Simulation summary

According to r2SCAN, MgRh$_2$Sn (P4/mmm, no. 123) has a ħω_p of 3.67 eV, an rms Fermi velocity ⟨v_F²⟩^(1/2) of 5.68 ×10⁵ m/s, a product of resistivity and mean free path of 23.9 ×10⁻¹⁶ Ω m², a min. plasma freq. of 3.25 eV, a maximum Drude plasma frequency of 4.40 eV and a ρλ along the most favorable axis of 15.6 ×10⁻¹⁶ Ω m². According to r2SCAN, Zr$_2$Ti$_3$Ni$_4$ (P2$_1$/c, no. 14) has a ħω_p of 1.73 eV, an rms Fermi velocity ⟨v_F²⟩^(1/2) of 1.41 ×10⁵ m/s, a product of resistivity and mean free path of 25.5 ×10⁻¹⁶ Ω m², a min. plasma freq. of 1.69 eV, a maximum Drude plasma frequency of 1.78 eV and a ρλ along the most favorable axis of 24.0 ×10⁻¹⁶ Ω m². At the r2SCAN level, CaRu$_2$GeSi (I4mm, no. 107) shows a ħω_p of 2.93 eV, an rms Fermi velocity ⟨v_F²⟩^(1/2) of 4.23 ×10⁵ m/s, a product of resistivity and mean free path of 25.0 ×10⁻¹⁶ Ω m², a min. plasma freq. of 1.98 eV, a maximum Drude plasma frequency of 3.30 eV and a ρλ along the most favorable axis of 20.3 ×10⁻¹⁶ Ω m². At the r2SCAN level, Ba$_2$Au$_3$Al$_4$Si (P-4m2, no. 115) shows a ħω_p of 4.03 eV, an rms Fermi velocity ⟨v_F²⟩^(1/2) of 5.16 ×10⁵ m/s, a product of resistivity and mean free path of 16.7 ×10⁻¹⁶ Ω m², a min. plasma freq. of 2.27 eV, a maximum Drude plasma frequency of 4.66 eV and a ρλ along the most favorable axis of 12.6 ×10⁻¹⁶ Ω m². At the r2SCAN level, La$_2$Ni$_3$AuSb$_4$ (P-4m2, no. 115) shows a ħω_p of 3.21 eV, an rms Fermi velocity ⟨v_F²⟩^(1/2) of 4.75 ×10⁵ m/s, a product of resistivity and mean free path of 24.6 ×10⁻¹⁶ Ω m², a min. plasma freq. of 2.87 eV, a maximum Drude plasma frequency of 3.36 eV and a ρλ along the most favorable axis of 21.7 ×10⁻¹⁶ Ω m². According to r2SCAN, BaNi$_2$P$_4$ (Fddd, no. 70) has a ħω_p of 2.64 eV, an rms Fermi velocity ⟨v_F²⟩^(1/2) of 3.61 ×10⁵ m/s, a product of resistivity and mean free path of 27.2 ×10⁻¹⁶ Ω m², a min. plasma freq. of 2.30 eV, a maximum Drude plasma frequency of 2.99 eV and a ρλ along the most favorable axis of 20.6 ×10⁻¹⁶ Ω m². At the r2SCAN level, URu4B4 (I41/acd, #142) shows a ħω_p of 0.37 eV, an rms Fermi velocity ⟨v_F²⟩^(1/2) of 1.44 ×10⁵ m/s, a product of resistivity and mean free path of 637 ×10⁻¹⁶ Ω m², a min. plasma freq. of 0.35 eV, a maximum Drude plasma frequency of 0.37 eV and a ρλ along the most favorable axis of 547 ×10⁻¹⁶ Ω m². At the r2SCAN level, Sc$_3$AlC$_3$ (Pmma, no. 51) shows a ħω_p of 3.47 eV, an rms Fermi velocity ⟨v_F²⟩^(1/2) of 5.14 ×10⁵ m/s, a product of resistivity and mean free path of 21.9 ×10⁻¹⁶ Ω m², a min. plasma freq. of 2.50 eV, a maximum Drude plasma frequency of 4.00 eV and a ρλ along the most favorable axis of 17.5 ×10⁻¹⁶ Ω m². At the r²SCAN+rVV10 level, AuBiSb (C2, no. 5) shows a ħω_p of 4.98 eV, an rms Fermi velocity ⟨v_F²⟩^(1/2) of 9.28 ×10⁵ m/s, a product of resistivity and mean free path of 19.3 ×10⁻¹⁶ Ω m², a min. plasma freq. of 2.00 eV, a maximum Drude plasma frequency of 6.15 eV and a ρλ along the most favorable axis of 13.0 ×10⁻¹⁶ Ω m². According to r2SCAN, Sc$_4$NiPt$_2$Ag (R-3m, no. 166) has a ħω_p of 4.89 eV, an rms Fermi velocity ⟨v_F²⟩^(1/2) of 5.13 ×10⁵ m/s, a product of resistivity and mean free path of 11.3 ×10⁻¹⁶ Ω m², a min. plasma freq. of 4.71 eV, a maximum Drude plasma frequency of 4.98 eV and a ρλ along the most favorable axis of 10.8 ×10⁻¹⁶ Ω m². According to r2SCAN, Ba3RhZn3 (C2/m) has a ħω_p of 2.27 eV, an rms Fermi velocity ⟨v_F²⟩^(1/2) of 3.28 ×10⁵ m/s, a product of resistivity and mean free path of 33.5 ×10⁻¹⁶ Ω m², a min. plasma freq. of 1.80 eV, a maximum Drude plasma frequency of 2.72 eV and a ρλ along the most favorable axis of 24.9 ×10⁻¹⁶ Ω m². At the r2SCAN level, YPtSn$_3$ (Cmmm, no. 65) shows a ħω_p of 3.90 eV, an rms Fermi velocity ⟨v_F²⟩^(1/2) of 7.62 ×10⁵ m/s, a product of resistivity and mean free path of 26.1 ×10⁻¹⁶ Ω m², a min. plasma freq. of 1.88 eV, a maximum Drude plasma frequency of 4.86 eV and a ρλ along the most favorable axis of 16.5 ×10⁻¹⁶ Ω m².